Calculated properties

formula & symmetry & system & method & remark & result \\
\hline
ruthenium aluminide & Pm-3m, No. 221 & complex of two copper atoms replacing two ruthenium atoms, isostructural with CsCl, 108 sites per supercell, pair at 3.08 Å with a nominal site separation of 2.98 Å, coordination shells sharing 4 host atoms & PBEsol on rescaled r2SCAN geometries & not checked against measurements & E_bind (> 0 attractive, < 0 repulsive) 0.017 eV \\
copper dialuminide & I4/mcm, No. 140 & Cl-O complex (off-center substitutional Cl at the Al site, interstitial O), θ phase, supercell of 96 sites, pair separation 2.93 Å, 2 common host neighbours, Cl coordinated by 3 Al + 2 Cu, O coordinated by 4 Al & r2SCAN & not checked against measurements; the lone Cl has another site of nearly the same energy; may include binding to the vacancy beside Cl & E_bind (> 0 attractive, < 0 repulsive) 0.299 eV \\
ruthenium & P6₃/mmc, No. 194 & Cl–Cl complex, with each Cl sitting off-centre in its own Ru vacancy,, 96-site cell, d = 3.22 Å (sites 3.79 Å apart), no host neighbours in common, CN(Cl–Ru) = 3 for each Cl & PBEsol on rescaled r2SCAN geometries & the same calculation in r2SCAN missed its lab check on indium's pairs in Cu and Ag; may include binding to the vacancy beside Cl & E_bind (> 0 attractive, < 0 repulsive) 0.122 eV \\
single Cd atom on free-standing ML 1T-PtSe₂ with a top-bottom Se vacancy pair at the shortest possible separation & - & - & rev-vdW-DF2 on r2SCAN+rVV10 geometries & the same calculation in r2SCAN+rVV10 missed its lab check & adsorption energy at the most stable site, relative to the isolated atom (positive = bound) 1.15 eV; energy at the penetration transition state, referenced to the free atom -0.18 eV; energy at the most stable site relative to an adatom on the pristine sheet -1.07 eV; relative energy of the pass-through transition state (zero: adatom on pristine sheet) -0.10 eV \\
one Zn atom on free-standing monolayer GaS with one S vacancy in the upper face & - & - & RPBE on r2SCAN+rVV10 geometries & the same calculation in r2SCAN+rVV10 missed its lab check; may not be converged; a lower state that displaces an atom of the sheet isn't counted & adsorption energy at the most stable site, relative to the isolated atom (positive = bound) -0.90 eV; energy at the most stable site relative to an adatom on the pristine sheet 0.81 eV \\
lone gallium adatom on suspended monolayer 1H-MoSe₂ with one oxygen dopant replacing an Se atom of the upper face & - & - & r2SCAN+rVV10 & this method missed its lab check & adsorption energy at the most stable site, relative to the isolated atom (positive = bound) 1.86 eV; energy at the penetration transition state, referenced to the free atom 1.75 eV; relative energy of the deepest site (zero: Ga atom in its bulk) 1.17 eV; relative energy of the pass-through transition state (zero: Ga atom in its bulk) 4.79 eV; energy at the most stable site relative to an adatom on the pristine sheet -0.62 eV; relative energy of the pass-through transition state (zero: adatom on pristine sheet) 3.00 eV \\
one Si atom on free-standing pristine monolayer 1H-WSe2 & - & - & rev-vdW-DF2 on r2SCAN+rVV10 geometries & barely checked against measurements; a lower state that displaces an atom of the sheet isn't counted & adsorption energy at the most favorable site (isolated-atom reference, positive if exothermic) 1.25 eV \\
Cu & Fm-3m & Ag-B pair (Ag on Cu's site and interstitial B), 108-site supercell, 2.93 Å apart, sharing 3 host neighbours, B beside 6 Cu & r2SCAN & not checked against measurements; the lone B has another site of nearly the same energy & E_bind (> 0 attractive, < 0 repulsive) 0.106 eV \\
molybdenum & Im-3m, No. 229 & substitutional-interstitial Ti-B pair (Ti on the Mo site), 1.98 Å pair in a 108-site cell, 4 host atoms common to both first shells, B–Mo coordination number 5 & RPBE on rescaled r2SCAN geometries & not checked against measurements; the interaction reaches far, so further shells and periodic images may matter & E_bind (> 0 attractive, < 0 repulsive) 0.025 eV \\
one Y atom on free-standing monolayer 1H-WS2 with O in place of one S of the upper face & - & - & rev-vdW-DF2 on r2SCAN+rVV10 geometries & the same calculation in r2SCAN+rVV10 missed its lab check & adsorption energy at the most stable site, relative to the isolated atom (positive = bound) 3.14 eV; energy at the penetration transition state, referenced to the free atom 2.93 eV; energy at the most stable site relative to an adatom on the pristine sheet -1.21 eV; relative energy of the pass-through transition state (zero: adatom on pristine sheet) 4.86 eV \\
aluminum & Fm-3m, No. 225 & substitutional-interstitial Co-N pair (Co on the Al site), supercell of 108 sites, d_pair = 1.96 Å, no host neighbors in common, CN(N–Al) = 3 & PBEsol on rescaled r2SCAN geometries & not checked against measurements & E_bind (> 0 attractive, < 0 repulsive) -0.460 eV \\
one Al atom on a free-standing trigonal-prismatic (1H) MoS₂ monolayer with two adjacent S top-bottom pairs missing & - & - & rev-vdW-DF2 on r2SCAN+rVV10 geometries & the same calculation in r2SCAN+rVV10 missed its lab check; at its deepest site the atom has taken the place of one Mo, which it pushed off & adsorption energy at the most stable site, relative to the isolated atom (positive = bound) 2.84 eV; energy at the most stable site relative to an adatom on the pristine sheet -1.34 eV \\
single nitrogen atom on a suspended single-layer 1H-WS₂ membrane with one sulfur atom missing from its upper side & - & - & RPBE-D3(0) on r2SCAN+rVV10 geometries & barely checked against measurements & adsorption energy at the most favorable site (isolated-atom reference, positive if exothermic) 6.10 eV; formation energy at the deepest site with ½ N₂ as reference -1.07 eV; energy relative to an adatom on the pristine sheet, at its deepest site -4.87 eV \\
one Y atom on a free-standing octahedral (1T) TiS₂ monolayer missing one S atom from its upper face & - & - & RPBE on r2SCAN+rVV10 geometries & the same calculation in r2SCAN+rVV10 missed its lab check & adsorption energy at the most stable site, relative to the isolated atom (positive = bound) 5.33 eV; energy at the penetration transition state, referenced to the free atom -3.47 eV; energy at the most stable site relative to an adatom on the pristine sheet 0.47 eV; relative energy of the pass-through transition state (zero: adatom on pristine sheet) 2.34 eV \\
one F atom on free-standing monolayer h-BN with a four-atom hole (one B and its three neighbours) & - & - & r2SCAN+rVV10 & barely checked against measurements & adsorption energy at the most favorable site (isolated-atom reference, positive if exothermic) 4.25 eV; formation energy at the deepest site with ½ F₂ as reference -3.40 eV; energy relative to an adatom on the pristine sheet, at its deepest site -2.62 eV \\
rhodium metal & Fm-3m, No. 225 & pair of carbon and nitrogen interstitials, pair at 2.88 Å in a cell of 108 lattice sites, bridged by 2 host atoms, 6 Rh in the first shell of C, 6 in that of N & r2SCAN & not checked against measurements & E_bind (> 0 attractive, < 0 repulsive) -0.201 eV \\
one Sr atom on free-standing monolayer 1H-TaS2 with O in place of one S of the upper face & - & - & r2SCAN+rVV10 on rev-vdW-DF2 geometries & this method missed its lab check; noisy, as this method makes the sheet falsely magnetic & adsorption energy at the most stable site, relative to the isolated atom (positive = bound) 5.79 eV; energy at the penetration transition state, referenced to the free atom -1.43 eV; energy at the most stable site relative to an adatom on the pristine sheet -0.79 eV; relative energy of the pass-through transition state (zero: adatom on pristine sheet) 3.56 eV \\
single Cr atom on unsupported pristine monolayer hexagonal BN at 2% equibiaxial tensile strain & - & - & RPBE on r2SCAN+rVV10 geometries & the same calculation in r2SCAN+rVV10 missed its lab check & adsorption energy at the most stable site, relative to the isolated atom (positive = bound) -0.12 eV; energy at the penetration transition state, referenced to the free atom 5.66 eV \\
one Br atom on free-standing monolayer 1H-MoS2 with one S vacancy in the upper face & - & - & rev-vdW-DF2 on r2SCAN+rVV10 geometries & barely checked against measurements & adsorption energy at the most favorable site (isolated-atom reference, positive if exothermic) 2.64 eV; formation energy at the deepest site with ½ Br₂ as reference -1.41 eV; energy relative to an adatom on the pristine sheet, at its deepest site -1.81 eV \\
single Re atom on freestanding 1H-phase MoSe₂ monolayer with two Se vacancies on opposite faces at nearest sites & - & - & HSE06+rVV10 on r2SCAN+rVV10 geometries & the same calculation in r2SCAN+rVV10 missed its lab check & adsorption energy at the most stable site, relative to the isolated atom (positive = bound) 4.96 eV; energy at the penetration transition state, referenced to the free atom -3.67 eV; energy at the most stable site relative to an adatom on the pristine sheet -3.95 eV; relative energy of the pass-through transition state (zero: adatom on pristine sheet) -2.66 eV \\
one Ta atom on free-standing pristine monolayer 1H-MoS2, at 6% biaxial tension & - & - & rev-vdW-DF2 on r2SCAN+rVV10 geometries & the same calculation in r2SCAN+rVV10 missed its lab check & adsorption energy at the most stable site, relative to the isolated atom (positive = bound) 6.45 eV \\
nickel monosilicide & Pnma, No. 62 & substitutional-interstitial As-H pair (As on the Si site), MnP structure type, 96-site supercell model, r = 2.15 Å, 2 common host neighbors, H next to 3 Ni and 1 Si & RPBE on rescaled r2SCAN geometries & not checked against measurements & E_bind (> 0 attractive, < 0 repulsive) -0.101 eV \\
single Mo adatom on a free-standing pristine 1T-PtS₂ monolayer & - & - & RPBE on r2SCAN+rVV10 geometries & the same calculation in r2SCAN+rVV10 missed its lab check; at its deepest site the atom has taken the place of one Pt, which it pushed off & adsorption energy at the most stable site, relative to the isolated atom (positive = bound) 3.89 eV \\
single Cd atom on free-standing ML 1T-TiS₂ with a top-bottom S vacancy pair at the shortest possible separation & - & - & HSE06+rVV10 on r2SCAN+rVV10 geometries & the same calculation in r2SCAN+rVV10 missed its lab check; the empty opening is metastable & adsorption energy at the most stable site, relative to the isolated atom (positive = bound) 1.11 eV; energy at the penetration transition state, referenced to the free atom 0.93 eV; energy at the most stable site relative to an adatom on the pristine sheet -0.74 eV; relative energy of the pass-through transition state (zero: adatom on pristine sheet) 1.31 eV \\
single Bi adatom on a free-standing pristine 1T-SnS₂ monolayer & - & - & rev-vdW-DF2 on r2SCAN+rVV10 geometries & the same calculation in r2SCAN+rVV10 missed its lab check; may not be converged; a lower state that displaces an atom of the sheet isn't counted & adsorption energy at the most stable site, relative to the isolated atom (positive = bound) 1.42 eV \\
single Li atom on free-standing 1L 1H-MoS₂ with one S vacancy in the upper face at ε = +6% (biaxial tension) & - & - & HSE06+rVV10 on r2SCAN+rVV10 geometries & the same calculation in r2SCAN+rVV10 missed its lab check & adsorption energy at the most stable site, relative to the isolated atom (positive = bound) 3.23 eV; energy at the penetration transition state, referenced to the free atom -1.80 eV; energy at the most stable site relative to an adatom on the pristine sheet -0.24 eV; relative energy of the pass-through transition state (zero: adatom on pristine sheet) 1.19 eV \\
nickel monoaluminide & Pm-3m, No. 221 & Cu on one Ni site paired with O displaced from the center of a second, vacant Ni site, CsCl-type, supercell with 108 lattice sites, 5.71 Å apart after relaxation, sites 4.96 Å apart in the perfect lattice, no host neighbours in common, O next to 4 Al and 1 Ni atoms & r2SCAN & not checked against measurements; may include binding to the vacancy beside O & E_bind (> 0 attractive, < 0 repulsive) 0.007 eV \\
one In atom on free-standing pristine monolayer 1H-WSe2, at 2% biaxial tension & - & - & rev-vdW-DF2 on r2SCAN+rVV10 geometries & the same calculation in r2SCAN+rVV10 missed its lab check & adsorption energy at the most stable site, relative to the isolated atom (positive = bound) 0.95 eV; energy at the penetration transition state, referenced to the free atom 3.65 eV \\
one F atom on free-standing single-layer 1H-MoS₂ with an opposite-face S divacancy of minimal separation & - & - & HSE06-D3(BJ) on r2SCAN+rVV10 geometries & barely checked against measurements & adsorption energy at the most favorable site (isolated-atom reference, positive if exothermic) 4.50 eV; formation energy at the deepest site with ½ F₂ as reference -3.75 eV; energy relative to an adatom on the pristine sheet, at its deepest site -3.37 eV \\
iridium & Fm-3m, No. 225 & pair of hydrogen and nitrogen interstitials, supercell: 108 sites, separation: 2.20 Å, shared host neighbors: none, Ir neighbors: 3 for H, 4 for N & PBEsol on rescaled r2SCAN geometries & not checked against measurements & E_bind (> 0 attractive, < 0 repulsive) 0.021 eV \\
one Ga atom on a free-standing octahedral (1T) SnS₂ monolayer missing one S atom from its upper face & - & - & HSE06+rVV10 on r2SCAN+rVV10 geometries & the same calculation in r2SCAN+rVV10 missed its lab check; a lower state that displaces an atom of the sheet isn't counted & adsorption energy at the most stable site, relative to the isolated atom (positive = bound) 2.65 eV; energy at the most stable site relative to an adatom on the pristine sheet -0.44 eV \\
cobalt & Fm-3m, No. 225 & substitutional-interstitial Cu-C pair (Cu on the Co site), 3.04 Å pair in a 108-site cell, 3 host atoms common to both first shells, C–Co coordination number 6 & PBEsol on rescaled r2SCAN geometries & not checked against measurements & E_bind (> 0 attractive, < 0 repulsive) 0.047 eV \\